Task: estimate the a hydrogen-like model (on r2SCAN's band mass) result for Alᵢ in 2H-CSi (remark: a hydrogen-like estimate).
Answer: E_C − E_D 0.05 eV